{"compound": "Bi4TeS5", "space_group": "Pmn21", "method": "MACE-MPA-0 (machine-learned potential)", "remark": "doubtful: it includes the strain energy of another functional's geometry", "enthalpy of formation [eV/atom]": -0.3}
{"compound": "CaLaRh2Sn4", "space_group": "P-1, No. 2", "method": "PET-OMat-S (machine-learned potential)", "enthalpy of formation [eV/atom]": -0.7}
{"compound": "GeSi2", "space_group": "P21/m, No. 11", "method": "hybrid DFT (HSE06)", "enthalpy of formation [eV/atom]": 0.0}
{"compound": "Ca4In5Y", "space_group": "P4/mmm, No. 123", "method": "DFT (r2SCAN)", "enthalpy of formation [eV/atom]": -0.6}
{"compound": "As2In3Sb", "space_group": "Cmc21, No. 36", "method": "SevenNet-0+D3(BJ) (machine-learned potential)", "enthalpy of formation [eV/atom]": -0.1}
{"compound": "GeMnSe4", "space_group": "P2/m, No. 10", "method": "PET-OMat-S (machine-learned potential)", "remark": "doubtful: it includes the strain energy of another functional's geometry", "enthalpy of formation [eV/atom]": -0.3}
{"compound": "Hf2S3Se3Zr", "space_group": "Cm, No. 8", "method": "r²SCAN+D3(BJ)", "enthalpy of formation [eV/atom]": -1.7}
{"compound": "sillimanite (Al2O5Si)", "space_group": "Pnma, No. 62", "observed": "formation enthalpy = -2587.8 kJ/mol (sillimanite, 298 K)", "method": "WC", "remark": "doubtful: it includes the strain energy of another functional's geometry", "enthalpy of formation [eV/atom]": -3.0}